Simulation summary

Sr2Pr2NiCrO8 (Amm2), element: Cr; PBEsol+U+V (U and V by linear response) (remark: 4f moments left out); maximum atomic moment m_max within PBEsol+U+V 1.77 μ_B
O5Ti2V (No. 15), element: V; PBEsol+U+V (U and V by linear response); maximum atomic moment m_max within PBEsol+U+V 2.20 μ_B
BiInNi2O6 (No. 146), element: Ni; PBEsol+U+V (U and V by linear response); maximum atomic moment m_max within PBEsol+U+V 1.68 μ_B
CaNb3O6 (No. 71), element: Nb; PBEsol+U+V (U and V by linear response); maximum atomic moment m_max within PBEsol+U+V 0.40 μ_B
MoO6V3 (No. 146), element: Mo; PBEsol+U+V (U and V by linear response); maximum atomic moment m_max within PBEsol+U+V 1.65 μ_B